Simulation summary

Boltzmann equation in r2SCAN, with Zn's mass set to 24.3 predicts that wurtzite-derived Zn₂PN₃ (temperature: 300, grain: 20, mass of: Zn, mass: 24.3) has a κ_l,avg (T = 300 K, grain size 20 nm, BTE/r2SCAN, mass of one species altered) of 7.51 W/m·K.